{"compound": "tetragonal Ru₂PtNiAl₄", "space_group": "P4mm", "method": "MACE-MPA-0 (machine-learned potential)", "remark": "without LO-TO splitting", "ω_max(Γ) [cm⁻¹]": 356}
{"compound": "orthorhombic RhPtPd₂Ga₂", "space_group": "Pmc2₁", "method": "DFT (PBEsol)", "remark": "without LO-TO splitting", "ω_max(Γ) [cm⁻¹]": 242}
{"compound": "TaSnS4", "space_group": "C2/m", "method": "rVV10", "remark": "without LO-TO splitting", "ω_max(Γ) [cm⁻¹]": 332}
{"compound": "orthorhombic ZrPd₂Cu", "space_group": "Pmmn", "method": "MACE-MPA-0 (machine-learned potential)", "remark": "without LO-TO splitting", "ω_max(Γ) [cm⁻¹]": 195}
{"compound": "hexagonal NbIrIn", "space_group": "P6̄2m", "method": "DFT (PBEsol)", "remark": "without LO-TO splitting", "ω_max(Γ) [cm⁻¹]": 234}
{"compound": "monoclinic Cr₃CoTe₈", "space_group": "C2/m", "method": "rVV10", "remark": "without LO-TO splitting", "ω_max(Γ) [cm⁻¹]": 221}
{"compound": "orthorhombic NbW₂Mo₃", "space_group": "Cmmm", "method": "PET-MAD-S 1.6 (machine-learned potential)", "remark": "without LO-TO splitting", "ω_max(Γ) [cm⁻¹]": 238}
{"compound": "orthorhombic ScHfAg", "space_group": "Pnma", "method": "MACE-MPA-0 (machine-learned potential)", "remark": "without LO-TO splitting", "ω_max(Γ) [cm⁻¹]": 209}
{"compound": "tetragonal MgRuGa", "space_group": "I4mm", "method": "DFT (PBEsol)", "remark": "without LO-TO splitting", "ω_max(Γ) [cm⁻¹]": 315}
{"compound": "LaIrAl2", "space_group": "R3m", "method": "MACE-MPA-0 (machine-learned potential)", "remark": "without LO-TO splitting", "ω_max(Γ) [cm⁻¹]": 352}
{"compound": "tetragonal Zr₂PdAl", "space_group": "P4/mmm", "method": "MACE-MPA-0 (machine-learned potential)", "remark": "without LO-TO splitting", "ω_max(Γ) [cm⁻¹]": 263}
{"compound": "rhombohedral MgAg₃Ga₃", "space_group": "R3̄", "method": "PET-OMat-S (machine-learned potential)", "remark": "without LO-TO splitting", "ω_max(Γ) [cm⁻¹]": 256}
{"compound": "rhombohedral Sc₄PdNi₃", "space_group": "R3̄m", "method": "PET-OMat-S (machine-learned potential)", "remark": "without LO-TO splitting", "ω_max(Γ) [cm⁻¹]": 250}
{"compound": "monoclinic FrSeO₂F", "space_group": "P2₁/m", "method": "DFT (PBEsol)", "remark": "without LO-TO splitting", "ω_max(Γ) [cm⁻¹]": 879}
{"compound": "TaRuSi", "space_group": "Pnma", "method": "PET-MAD-S 1.6 (machine-learned potential)", "remark": "without LO-TO splitting", "ω_max(Γ) [cm⁻¹]": 378}
{"compound": "orthorhombic CaYPt₂", "space_group": "Amm2", "method": "DFT (PBEsol)", "remark": "without LO-TO splitting", "ω_max(Γ) [cm⁻¹]": 213}
{"compound": "MgScGa", "space_group": "P-62m", "method": "DFT (PBEsol)", "remark": "without LO-TO splitting", "ω_max(Γ) [cm⁻¹]": 332}
{"compound": "tetragonal BaPt₄Si₄", "space_group": "I4/m", "method": "DFT (PBEsol)", "remark": "without LO-TO splitting", "ω_max(Γ) [cm⁻¹]": 425}
{"compound": "Au3Cu7", "space_group": "C2/m", "method": "DFT (PBEsol)", "remark": "without LO-TO splitting", "ω_max(Γ) [cm⁻¹]": 220}
{"compound": "Ni2AuCu", "space_group": "I-4m2", "method": "MACE-MPA-0 (machine-learned potential)", "remark": "without LO-TO splitting", "ω_max(Γ) [cm⁻¹]": 216}
{"compound": "tetragonal V₄CrMn", "space_group": "P4/mmm", "method": "DFT (PBEsol)", "remark": "without LO-TO splitting", "ω_max(Γ) [cm⁻¹]": 331}
{"compound": "tetragonal TiCoAl", "space_group": "I4mm", "method": "EAM (force field)", "remark": "doubtful: it relaxed to a cell whose proportions differ from the given one's by over 8%; without LO-TO splitting", "ω_max(Γ) [cm⁻¹]": 276}
{"compound": "monoclinic Hf₂Zr₂SnS₁₀", "space_group": "C2/m", "method": "PET-OMat-S+D3(BJ) (machine-learned potential)", "remark": "without LO-TO splitting", "ω_max(Γ) [cm⁻¹]": 342}
{"compound": "AgTeSe4", "space_group": "P2/c", "method": "DFT (PBEsol)", "remark": "without LO-TO splitting", "ω_max(Γ) [cm⁻¹]": 254}